PET-OMat-S (machine-learned potential) gives FeWB4 (Immm) a wavenumber of the lowest-lying optical phonon at the Brillouin zone centre (negative if imaginary) of -58.08 cm⁻¹. DFT-r2SCAN gives Lu2SiO5 (C2/c, monoclinic) a wavenumber of the lowest-lying optical phonon at the Brillouin zone centre (negative if imaginary) of 82.12 cm⁻¹. DFT-r2SCAN predicts that In2Al2P3As (R3m, rhombohedral) (+2% strain along the [0001] axis, no transverse cell relaxation) has a wavenumber of the lowest-lying optical phonon at the Brillouin zone centre (negative if imaginary) of 45.43 cm⁻¹. DFT-PBEsol predicts that AsGa3N4 (R3m, rhombohedral) has a wavenumber of the lowest-lying optical phonon at the Brillouin zone centre (negative if imaginary) of -67.60 cm⁻¹.